{"formula": "CH2OH adsorbate on Mo5Si3(110), Si-terminated", "xc": "optB88-vdW//rev-vdW-DF2", "remark": "the same calculation in rev-vdW-DF2 missed its lab check", "E_form (ref. CH4(g), H2O(g), H2(g)) [eV]": 0.82}
{"formula": "InGaZnO4 in the amorphous phase", "case": "Zn atom (bonded to 4 O; 3.01 Å from the defect) at an O vacancy holding two H (charge 0; as two H on metals; the missing O was bonded to 3 In and 1 Zn; nearest metals Zn at 1.9 Å, In at 2.2 Å, In at 2.2 Å, In at 2.3 Å and Zn at 3.0 Å)", "xc": "r2SCAN meta-GGA", "remark": "such values missed their lab check; a learned potential made the glass", "zinc-67 quadrupolar coupling C_Q [MHz]": -14.0, "quadrupole asymmetry parameter η": 0.34}
{"formula": "the reaction COH* → OH* + C* on Si-terminated tetragonal WSi2(112)", "xc": "harmonic transition-state theory on r2SCAN+rVV10//rev-vdW-DF2", "remark": "the same calculation in rev-vdW-DF2 missed its lab check on barriers; the surface itself rearranges", "log10(k1/s⁻¹), forward step, T = 200 °C": 1.5, "log10(k1/s⁻¹), forward step, T = 300 °C": 3.5, "log10(k1/s⁻¹), forward step, T = 400 °C": 4.8, "log10(k_rev/s⁻¹) at 300 °C, per site at unit coverages": -7.6}
{"formula": "gas-phase reaction Hf(OMe)4 + NH3 → Hf(NH2)(OMe)3 + MeOH", "xc": "CCSD(T)//PBE0-D3(BJ)", "remark": "not checked against measurements", "ΔH_rxn at 298 K [kJ mol⁻¹]": 77.4}
{"formula": "Pca2₁ HfO2 with 3.12% Mg on cation sites, compensated by vacancies on 1.56% of O sites", "case": "Hf31MgO63 SQS (one configuration), (111) film strained biaxially by -3%, collective polarization reversal, o-t-o path", "xc": "DFT-LDA", "remark": "not checked against measurements", "transition-state energy for polarization switching, relative to the initial polar state [meV per formula unit]": 38.4, "energy difference between the reversed and initial states at fixed dopant positions [meV per formula unit]": 13.2, "½ΔP on switching, c-axis component [μC/cm2]": 56.7}
{"formula": "a-Al2O3 (7.2 OH/nm²)", "case": "reaction O-H* + MoO2Cl2 → O-MoO2Cl* + HCl at a full inhibitor layer of CF3COOH (bound by CF3COOH + OH* → C2O2F3* + H2O; 3.6 per nm²), less one molecule per cell,, 1.11 nm² slab cell, gas phase at 10 Pa", "xc": "transition-state theory on ωB97M-V//r2SCAN+rVV10", "remark": "not checked against measurements; one patch of a glass that a learned potential made; the slab has a lower form; with estimated vibrations", "log10(r_net / s⁻¹) per site at 250 °C, competing reactions neglected": 2.4, "log10(r_net / s⁻¹) per site at 400 °C, competing reactions neglected": 1.5, "log10(r_net / s⁻¹) per site at 550 °C, competing reactions neglected": 1.0}
{"formula": "the reaction MoO2Cl2* + SiI3* → MoO2Cl* + SiClI3* on Si-terminated tetragonal MoSi2(112)", "xc": "RPBE//rev-vdW-DF2", "remark": "close to its periodic image, so may depend on the cell's size; only an estimate, as no saddle converged", "activation barrier from reactants adsorbed at infinite separation [eV]": 1.46}
{"formula": "gallium nitride (GaN)", "case": "O–Be complex (O_N–Be_Ga), charge 0, C3v symmetry, local vibrational mode: the highest of 4, 2-fold degenerate", "xc": "HSE06 at r2SCAN's lattice", "remark": "may lie within the host's longitudinal optical band", "harm. freq. [cm⁻¹]": 766}